Relaxed structures from a DFT study of an uncharged 180° domain wall in an NbOI2-type monolayer of TiOBr2; started between two chains

They can include metastable forms, forms that only their symmetry keeps from distorting, and reference structures, such as a clean host or a free molecule. Many lattices were held, and may come from another functional.

A free-standing sheet (8 Br, 4 O and 4 Ti atoms), relaxed in r2SCAN+rVV10:
16
Lattice="3.7541 0 0 0 14.544 0 0 0 18" pbc="T T F"
Br 0.049 0 7.181
Br 0.052 3.636 7.183
Br 0.049 7.272 7.181
Br 0.047 10.908 7.183
Ti 0.261 1.817 9
O 1.955 1.82 9
Ti 0.261 5.455 9
O 1.955 5.452 9
O 1.898 9.092 9
Ti 3.592 9.089 9
O 1.898 12.725 9
Ti 3.592 12.727 9
Br 0.049 0 10.819
Br 0.052 3.636 10.817
Br 0.049 7.272 10.819
Br 0.047 10.908 10.817

A free-standing sheet (8 Br, 4 O and 4 Ti atoms), relaxed in r2SCAN+rVV10:
16
Lattice="3.7541 0 0 0 14.544 0 0 0 18" pbc="T T F"
Br 0.047 0 7.183
Br 0.049 3.636 7.181
Br 0.052 7.272 7.183
Br 0.049 10.908 7.181
O 1.898 1.817 9
Ti 3.592 1.819 9
Ti 0.261 5.453 9
O 1.955 5.455 9
Ti 0.261 9.091 9
O 1.955 9.089 9
O 1.898 12.728 9
Ti 3.592 12.725 9
Br 0.047 0 10.817
Br 0.049 3.636 10.819
Br 0.052 7.272 10.817
Br 0.049 10.908 10.819

A free-standing sheet (16 Br, 8 O and 8 Ti atoms), relaxed in r2SCAN+rVV10:
32
Lattice="3.7541 0 0 0 29.0881 0 0 0 18" pbc="T T F"
Br 0.049 0 7.18
Br 0.052 3.635 7.183
Br 0.053 7.272 7.183
Br 0.052 10.909 7.183
Br 0.049 14.544 7.18
Br 0.047 18.179 7.183
Br 0.046 21.816 7.183
Br 0.047 25.453 7.183
Ti 0.26 1.816 9
O 1.954 1.819 9
Ti 0.264 5.454 9
O 1.958 5.453 9
Ti 0.264 9.09 9
O 1.958 9.091 9
Ti 0.26 12.728 9
O 1.954 12.725 9
O 1.899 16.363 9
Ti 3.593 16.36 9
O 1.895 19.997 9
Ti 3.589 19.998 9
O 1.895 23.635 9
Ti 3.589 23.635 9
O 1.899 27.269 9
Ti 3.593 27.272 9
Br 0.049 0 10.82
Br 0.052 3.635 10.817
Br 0.053 7.272 10.817
Br 0.052 10.909 10.817
Br 0.049 14.544 10.82
Br 0.047 18.179 10.817
Br 0.046 21.816 10.817
Br 0.047 25.453 10.817

A free-standing sheet (16 Br, 8 O and 8 Ti atoms), relaxed in r2SCAN+rVV10:
32
Lattice="3.7541 0 0 0 29.0881 0 0 0 18" pbc="T T F"
Br 3.743 0 7.183
Br 3.743 3.636 7.183
Br 3.743 7.272 7.183
Br 3.743 10.908 7.183
Br 3.743 14.544 7.183
Br 3.743 18.18 7.183
Br 3.743 21.816 7.183
Br 3.743 25.452 7.183
Ti 0.201 1.818 9
O 1.895 1.818 9
Ti 0.201 5.454 9
O 1.895 5.454 9
Ti 0.201 9.09 9
O 1.895 9.09 9
Ti 0.201 12.726 9
O 1.895 12.726 9
Ti 0.201 16.362 9
O 1.895 16.362 9
Ti 0.201 19.998 9
O 1.895 19.998 9
Ti 0.201 23.634 9
O 1.895 23.634 9
Ti 0.201 27.27 9
O 1.895 27.27 9
Br 3.743 0 10.817
Br 3.743 3.636 10.817
Br 3.743 7.272 10.817
Br 3.743 10.908 10.817
Br 3.743 14.544 10.817
Br 3.743 18.18 10.817
Br 3.743 21.816 10.817
Br 3.743 25.452 10.817

A free-standing sheet (16 Br, 8 O and 8 Ti atoms), relaxed in r2SCAN+rVV10:
32
Lattice="3.7541 0 0 0 29.0881 0 0 0 18" pbc="T T F"
Br 0.047 0.001 7.183
Br 0.049 3.636 7.181
Br 0.052 7.271 7.183
Br 0.053 10.908 7.183
Br 0.052 14.545 7.183
Br 0.049 18.18 7.181
Br 0.047 21.815 7.183
Br 0.046 25.452 7.183
O 1.899 1.817 9
Ti 3.593 1.82 9
Ti 0.26 5.452 9
O 1.954 5.455 9
Ti 0.264 9.09 9
O 1.958 9.09 9
Ti 0.264 12.726 9
O 1.958 12.727 9
Ti 0.26 16.364 9
O 1.954 16.361 9
O 1.899 19.999 9
Ti 3.593 19.996 9
O 1.895 23.634 9
Ti 3.589 23.634 9
O 1.895 27.271 9
Ti 3.589 27.27 9
Br 0.047 0.001 10.817
Br 0.049 3.636 10.819
Br 0.052 7.271 10.817
Br 0.053 10.908 10.817
Br 0.052 14.545 10.817
Br 0.049 18.18 10.819
Br 0.047 21.815 10.817
Br 0.046 25.452 10.817

A free-standing sheet (8 Br, 4 O and 4 Ti atoms), relaxed in PBEsol:
16
Lattice="3.7478 0 0 0 14.4505 0 0 0 18" pbc="T T F"
Br 0.049 0 7.189
Br 0.045 3.613 7.19
Br 0.049 7.225 7.189
Br 0.053 10.838 7.19
Ti 0.252 1.806 9
O 1.954 1.81 9
Ti 0.252 5.42 9
O 1.954 5.415 9
O 1.893 9.035 9
Ti 3.594 9.031 9
O 1.893 12.641 9
Ti 3.594 12.645 9
Br 0.049 0 10.811
Br 0.045 3.613 10.81
Br 0.049 7.225 10.811
Br 0.053 10.838 10.81

A free-standing sheet (16 Br, 8 O and 8 Ti atoms), relaxed in PBEsol:
32
Lattice="3.7478 0 0 0 28.9011 0 0 0 18" pbc="T T F"
Br 0.049 0 7.188
Br 0.047 3.612 7.19
Br 0.048 7.225 7.191
Br 0.047 10.839 7.19
Br 0.049 14.451 7.188
Br 0.052 18.063 7.19
Br 0.05 21.676 7.191
Br 0.052 25.289 7.19
Ti 0.252 1.805 9
O 1.954 1.809 9
Ti 0.256 5.418 9
O 1.958 5.418 9
Ti 0.256 9.032 9
O 1.958 9.032 9
Ti 0.252 12.645 9
O 1.954 12.641 9
O 1.893 16.26 9
Ti 3.594 16.256 9
O 1.889 19.869 9
Ti 3.59 19.869 9
O 1.889 23.483 9
Ti 3.59 23.483 9
O 1.893 27.092 9
Ti 3.594 27.096 9
Br 0.049 0 10.812
Br 0.047 3.612 10.81
Br 0.048 7.225 10.809
Br 0.047 10.839 10.81
Br 0.049 14.451 10.812
Br 0.052 18.063 10.81
Br 0.05 21.676 10.809
Br 0.052 25.289 10.81

A free-standing sheet (16 Br, 8 O and 8 Ti atoms), relaxed in PBEsol:
32
Lattice="3.7478 0 0 0 28.9011 0 0 0 18" pbc="T T F"
Br 3.736 0 7.19
Br 3.736 3.613 7.19
Br 3.736 7.225 7.19
Br 3.736 10.838 7.19
Br 3.736 14.451 7.19
Br 3.736 18.063 7.19
Br 3.736 21.676 7.19
Br 3.736 25.288 7.19
Ti 0.197 1.806 9
O 1.898 1.806 9
Ti 0.197 5.419 9
O 1.898 5.419 9
Ti 0.197 9.032 9
O 1.898 9.031 9
Ti 0.197 12.644 9
O 1.898 12.644 9
Ti 0.197 16.257 9
O 1.898 16.257 9
Ti 0.197 19.869 9
O 1.898 19.87 9
Ti 0.197 23.482 9
O 1.898 23.482 9
Ti 0.197 27.095 9
O 1.898 27.095 9
Br 3.736 0 10.81
Br 3.736 3.613 10.81
Br 3.736 7.225 10.81
Br 3.736 10.838 10.81
Br 3.736 14.451 10.81
Br 3.736 18.063 10.81
Br 3.736 21.676 10.81
Br 3.736 25.288 10.81

A free-standing sheet (16 Br, 8 O and 8 Ti atoms), relaxed in PBEsol:
32
Lattice="3.7478 0 0 0 28.9011 0 0 0 18" pbc="T T F"
Br 0.052 0.001 7.19
Br 0.049 3.613 7.188
Br 0.047 7.225 7.19
Br 0.048 10.838 7.19
Br 0.047 14.451 7.19
Br 0.049 18.063 7.188
Br 0.052 21.675 7.19
Br 0.05 25.288 7.19
O 1.893 1.803 9
Ti 3.594 1.807 9
Ti 0.252 5.418 9
O 1.954 5.422 9
Ti 0.256 9.031 9
O 1.958 9.031 9
Ti 0.256 12.645 9
O 1.958 12.645 9
Ti 0.252 16.258 9
O 1.954 16.254 9
O 1.893 19.872 9
Ti 3.594 19.868 9
O 1.889 23.482 9
Ti 3.59 23.482 9
O 1.889 27.095 9
Ti 3.59 27.095 9
Br 0.052 0.001 10.81
Br 0.049 3.613 10.812
Br 0.047 7.225 10.81
Br 0.048 10.838 10.81
Br 0.047 14.451 10.81
Br 0.049 18.063 10.812
Br 0.052 21.675 10.81
Br 0.05 25.288 10.81

A free-standing sheet (8 Br, 4 O and 4 Ti atoms), relaxed in LDA:
16
Lattice="3.6929 0 0 0 14.2618 0 0 0 18" pbc="T T F"
Br 0.049 0 7.198
Br 0.045 3.565 7.199
Br 0.049 7.131 7.198
Br 0.053 10.696 7.199
Ti 0.218 1.782 9
O 1.932 1.786 9
Ti 0.218 5.348 9
O 1.932 5.345 9
O 1.858 8.917 9
Ti 3.573 8.913 9
O 1.858 12.476 9
Ti 3.573 12.479 9
Br 0.049 0 10.802
Br 0.045 3.565 10.801
Br 0.049 7.131 10.802
Br 0.053 10.696 10.801

A free-standing sheet (16 Br, 8 O and 8 Ti atoms), relaxed in LDA:
32
Lattice="3.6929 0 0 0 28.5235 0 0 0 18" pbc="T T F"
Br 0.049 0 7.198
Br 0.047 3.565 7.199
Br 0.048 7.131 7.199
Br 0.047 10.697 7.199
Br 0.049 14.262 7.198
Br 0.05 17.827 7.199
Br 0.049 21.393 7.199
Br 0.05 24.958 7.199
Ti 0.218 1.782 9
O 1.932 1.786 9
Ti 0.223 5.348 9
O 1.937 5.348 9
Ti 0.223 8.914 9
O 1.937 8.914 9
Ti 0.218 12.48 9
O 1.932 12.476 9
O 1.858 16.048 9
Ti 3.572 16.044 9
O 1.854 19.61 9
Ti 3.567 19.61 9
O 1.854 23.176 9
Ti 3.567 23.176 9
O 1.858 26.738 9
Ti 3.572 26.741 9
Br 0.049 0 10.802
Br 0.047 3.565 10.801
Br 0.048 7.131 10.801
Br 0.047 10.697 10.801
Br 0.049 14.262 10.802
Br 0.05 17.827 10.801
Br 0.049 21.393 10.801
Br 0.05 24.958 10.801

A free-standing sheet (16 Br, 8 O and 8 Ti atoms), relaxed in LDA:
32
Lattice="3.6929 0 0 0 28.5235 0 0 0 18" pbc="T T F"
Br 3.687 0 7.199
Br 3.687 3.565 7.199
Br 3.687 7.131 7.199
Br 3.687 10.696 7.199
Br 3.687 14.262 7.199
Br 3.687 17.827 7.199
Br 3.687 21.393 7.199
Br 3.687 24.958 7.199
Ti 0.169 1.783 9
O 1.883 1.783 9
Ti 0.169 5.348 9
O 1.883 5.348 9
Ti 0.169 8.914 9
O 1.883 8.914 9
Ti 0.169 12.479 9
O 1.883 12.479 9
Ti 0.169 16.044 9
O 1.883 16.045 9
Ti 0.169 19.61 9
O 1.883 19.61 9
Ti 0.169 23.175 9
O 1.883 23.175 9
Ti 0.169 26.741 9
O 1.883 26.741 9
Br 3.687 0 10.801
Br 3.687 3.565 10.801
Br 3.687 7.131 10.801
Br 3.687 10.696 10.801
Br 3.687 14.262 10.801
Br 3.687 17.827 10.801
Br 3.687 21.393 10.801
Br 3.687 24.958 10.801

A free-standing sheet (16 Br, 8 O and 8 Ti atoms), relaxed in LDA:
32
Lattice="3.6929 0 0 0 28.5235 0 0 0 18" pbc="T T F"
Br 0.05 0 7.199
Br 0.049 3.565 7.198
Br 0.047 7.131 7.199
Br 0.048 10.696 7.199
Br 0.047 14.262 7.199
Br 0.049 17.827 7.198
Br 0.05 21.392 7.199
Br 0.049 24.958 7.199
O 1.858 1.78 9
Ti 3.573 1.783 9
Ti 0.218 5.348 9
O 1.932 5.351 9
Ti 0.223 8.913 9
O 1.936 8.913 9
Ti 0.223 12.479 9
O 1.936 12.479 9
Ti 0.218 16.045 9
O 1.932 16.041 9
O 1.858 19.613 9
Ti 3.573 19.609 9
O 1.854 23.175 9
Ti 3.567 23.175 9
O 1.854 26.741 9
Ti 3.567 26.741 9
Br 0.05 0 10.801
Br 0.049 3.565 10.802
Br 0.047 7.131 10.801
Br 0.048 10.696 10.801
Br 0.047 14.262 10.801
Br 0.049 17.827 10.802
Br 0.05 21.392 10.801
Br 0.049 24.958 10.801
